Calculated properties

Q: What does RPBE-D3//r²SCAN+rVV10 give for SiMe3(OH) adsorbed on α-cristobalite SiO2(101) with 2.4 OSiMe3 and 2.4 OH per nm² (coverage 0.61 per nm², intact) (remark: not checked against measurements; distant slab atoms move, so it may depend on the cell's size; one of several forms of this termination)?
A: The adsorption energy (negative if bound) is -0.55 eV.

Q: What does rev-vdW-DF2//r²SCAN+rVV10 give for SiH3(NMe2) adsorbed on bare AlN(10-10) (non-dissociative adsorption, θ = 1.08 nm⁻²) (remark: not checked against measurements; at best metastable, as a reacted form is lower in r2SCAN+rVV10)?
A: The adsorption energy (negative if bound) is -1.96 eV.

Q: What does ωB97M-V//r²SCAN+rVV10 give for BF3 adsorbed on Cl-terminated Si(100)-(2×1) with one Cl per dimer atom (non-dissociative adsorption, θ = 0.85 nm⁻²) (remark: not checked against measurements)?
A: The adsorption energy (negative if bound) is -0.17 eV.

Task: estimate the RPBE-D3//r²SCAN+rVV10 result for 1,3-dimethylimidazol-2-ylidene adsorbed on β-Si3N4(0001) with 6.0 NH2 and 6.0 NH per nm² (non-dissociative adsorption, θ = 0.67 nm⁻²) (remark: not checked against measurements).
Answer: adsorption energy (negative if bound) -0.61 eV

Task: estimate the optB88-vdW//rev-vdW-DF2 result for Si2H6 adsorbed on Mo(110) precovered with 6.2 Br per nm² (1.12 nm² cell) (remark: the same calculation in rev-vdW-DF2 missed its lab check on clean surfaces; an adsorbed state may be short-lived; only a state on top of the layer, and a chemisorbed one may have been missed; it may split as it lands).
Answer: adsorption energy E_ads (negative = bound) -0.45 eV

Task: estimate the RPBE//rev-vdW-DF2 result for CH2NH* on Si-terminated PtSi(011) (setting with b < a < c) (remark: the same calculation in rev-vdW-DF2 missed its lab check).
Answer: adsorption energy E_ads (negative = bound) -1.48 eV and formation energy referenced to gas-phase CH4, NH3 and H2 0.98 eV

Q: What does ωB97M-V//r²SCAN+rVV10 give for EtSH adsorbed on hydroxylated bixbyite In2O3(111), with 3.4 bridging OH per nm² (non-dissociative adsorption, θ = 0.56 nm⁻²) (remark: not checked against measurements; at best metastable, as a reacted form is lower in r2SCAN+rVV10)?
A: The adsorption energy (negative if bound) is -0.81 eV.

Task: estimate the RPBE//rev-vdW-DF2 result for Al(CH3)3 adsorbed on Ru(10-11) (remark: the same calculation in rev-vdW-DF2 missed its lab check; some starts fell apart, so it may be short-lived).
Answer: adsorption energy E_ads (negative = bound) -1.08 eV and E_form (ref. Al(s), CH4(g), H2(g)) 1.03 eV

Task: estimate the HSE06-D3//r²SCAN+rVV10 result for Al(CH3)3 adsorbed on the bare GaAs(110) surface (non-dissociative adsorption, θ = 0.74 nm⁻²) (remark: the same calculation in r2SCAN+rVV10 missed its lab check; counts from the monomer, though the vapour can be largely dimers).
Answer: adsorption energy (negative if bound) -1.42 eV

Q: What does RPA+rSE@PBEsol//r²SCAN+rVV10 give for HCl adsorbed on chlorinated m-HfO2(-111) (2.3 nm⁻² terminal Cl, 6.9 nm⁻² bridging Cl) (non-dissociative adsorption, θ = 0.76 nm⁻²) (remark: not checked against measurements)?
A: The adsorption energy (negative if bound) is -0.26 eV.

Task: estimate the HSE06-D3//r²SCAN+rVV10 result for Pt(MeCp)Me3 adsorbed on 4H-SiC(0001), with one OH on each top Si atom (non-dissociative adsorption, θ = 1.02 nm⁻²) (remark: not checked against measurements; an idealized termination).
Answer: adsorption energy (negative if bound) -0.68 eV

Task: estimate the r²SCAN+rVV10 result for GaEt3 adsorbed on amorphous Al2O3 with 7.2 OH per nm² (coverage 0.90 per nm², intact) (remark: not checked against measurements; one small patch, and a learned potential made the glass; the surface is metastable, as it has a lower form).
Answer: adsorption energy (negative if bound) -1.48 eV

Task: estimate the r²SCAN+rVV10//rev-vdW-DF2 result for PF3 adsorbed on Rh(111) (remark: the same calculation in rev-vdW-DF2 missed its lab check; the slab's lower magnetic state isn't used).
Answer: adsorption energy E_ads (negative = bound) -2.28 eV and formation energy referenced to gas-phase HF, PH3 and H2 -3.67 eV

Task: estimate the rev-vdW-DF2 result for HfCl4 adsorbed on bare C54-TiSi2(001) (coverage 0.64 per nm², intact) (remark: not checked against measurements; may include a relaxation of the slab itself; partly dissociated, with a bond stretched by over 18%; the thin slab distorts; the surface is metastable, as it has a lower form).
Answer: adsorption energy (negative if bound) -3.35 eV

Q: What does rev-vdW-DF2 give for c-[C(CHCH3)CHCHCHCH] adsorbed on RuAl(100) with Al termination (remark: this method missed its lab check)?
A: The adsorption energy E_ads (negative = bound) is -2.64 eV and the formation energy ΔE_f with respect to gaseous CH4 and H2 is 5.63 eV.

Q: What does rev-vdW-DF2 give for W(110) with adsorbed MoF6 and no other surface species or termination layer (non-dissociative adsorption, θ = 0.88 nm⁻²) (remark: the same calculation in r2SCAN+rVV10 missed its lab check; partly dissociated, with a bond stretched by over 18%; at best metastable, as a reacted form is lower in r2SCAN+rVV10)?
A: The adsorption energy (negative if bound) is -2.65 eV.

Q: What does rev-vdW-DF2 give for Ta(NMe2)5 adsorbed on θ-TaN(0001), with a full layer of NH in the places of the next N (non-dissociative adsorption, θ = 1.12 nm⁻²) (remark: not checked against measurements; an idealized termination)?
A: The adsorption energy (negative if bound) is -0.87 eV.

Q: What does optB88-vdW//rev-vdW-DF2 give for HCl on Si-terminated TiSi(210) (b < c < a setting) (remark: the same calculation in rev-vdW-DF2 missed its lab check)?
A: The adsorption energy E_ads (negative = bound) is -0.49 eV.

Q: What does optB88-vdW//rev-vdW-DF2 give for SiI2/Cu(111) (remark: the same calculation in rev-vdW-DF2 missed its lab check; some starts fell apart, so it may be short-lived)?
A: The adsorption energy E_ads (negative = bound) is -2.24 eV and the formation energy referenced to gas-phase HI, SiH4 and H2 is -2.37 eV.

Q: What does HSE06-D3//r²SCAN+rVV10 give for AsH3 adsorbed on the hydroxylated anatase TiO2 (001) surface (4.7 terminal OH nm⁻²) (non-dissociative adsorption, θ = 0.78 nm⁻²) (remark: not checked against measurements; the real surface's reconstruction is left out)?
A: The adsorption energy (negative if bound) is -0.43 eV.

Task: estimate the r²SCAN+rVV10 result for thiophene adsorbed on bare RuO2(110) (non-dissociative adsorption, θ = 0.85 nm⁻²) (remark: this method missed its lab check; the slab's magnetism is unchecked; the slab's magnetism is probably much exaggerated).
Answer: adsorption energy (negative if bound) -2.25 eV

Task: estimate the rev-vdW-DF2//r²SCAN+rVV10 result for AlMe2Cl adsorbed on fluorinated MgO(111), with 13.1 bridging F per nm² (coverage 1.09 per nm², intact) (remark: not checked against measurements; counts from the monomer, though the vapour can be largely dimers).
Answer: adsorption energy (negative if bound) -0.35 eV

Task: estimate the optB88-vdW//rev-vdW-DF2 result for Al(C2H5)3 adsorbed on Al-terminated θ-CuAl2(001) precovered with 4.1 C2H5 per nm² (1.46 nm² cell) (remark: the same calculation in rev-vdW-DF2 missed its lab check on clean surfaces; the surface itself rearranges).
Answer: adsorption energy E_ads (negative = bound) -0.86 eV

Task: estimate the r²SCAN+rVV10//rev-vdW-DF2 result for AlBr2I adsorbed on Al-terminated γ-TiAl(110) (remark: the same calculation in rev-vdW-DF2 missed its lab check; the slab's lower magnetic state isn't used).
Answer: adsorption energy E_ads (negative = bound) -2.30 eV and ΔE_f [Al(s), HBr(g), HI(g), H2(g) reference] -5.33 eV

Task: estimate the rev-vdW-DF2//r²SCAN+rVV10 result for (3-dimethylaminopropyl)dimethylindium adsorbed on hydroxylated wurtzite ZnO(0001), with 5.6 bridging OH per nm² (non-dissociative adsorption, θ = 0.92 nm⁻²) (remark: not checked against measurements; partly dissociated, with a bond stretched by over 18%; the slab has an unscreened polarization field; a bond of the surface opens).
Answer: adsorption energy (negative if bound) -1.48 eV

Task: estimate the rev-vdW-DF2//r²SCAN+rVV10 result for atomic O adsorbed on graphite(0001) (coverage of 0.77 nm⁻²) (remark: not checked against measurements).
Answer: adsorption energy (negative if bound) -2.09 eV and adsorption energy per half O2 molecule consumed, free O2 as reference 0.99 eV

Q: What does r²SCAN+rVV10 give for WF6 adsorbate on a bare m-ZrO2(-111) slab (non-dissociative adsorption, θ = 0.75 nm⁻²) (remark: not checked against measurements; at best metastable, as a reacted form is lower in r2SCAN+rVV10)?
A: The adsorption energy (negative if bound) is -2.63 eV.

Q: What does rev-vdW-DF2 give for O2/Ir(111) (methylcyclopentadienyl precoverage 1.2 nm⁻²) (slab area 1.61 × 10⁻¹⁴ cm² per cell) (remark: this method missed its lab check on clean surfaces)?
A: The adsorption energy E_ads (negative = bound) is -1.73 eV.

Q: What does RPBE give for SiH2 on an initially clean (100) surface of TiN (non-dissociative adsorption, θ = 0.86 nm⁻²) (remark: the same calculation in r2SCAN+rVV10 missed its lab check)?
A: The adsorption energy (negative if bound) is -2.16 eV.

Q: What does RPBE-D3//r²SCAN+rVV10 give for EtSH adsorbed on a free monolayer of MoS2, with one top S in 16 missing (non-dissociative adsorption, θ = 0.72 nm⁻²) (remark: not checked against measurements)?
A: The adsorption energy (negative if bound) is -0.28 eV.

Task: estimate the RPBE//rev-vdW-DF2 result for TiI3* on Al-terminated Al3Ti(110) (remark: the same calculation in rev-vdW-DF2 missed its lab check).
Answer: adsorption energy E_ads (negative = bound) -1.77 eV and E_form (ref. Ti(s), HI(g), H2(g)) -4.37 eV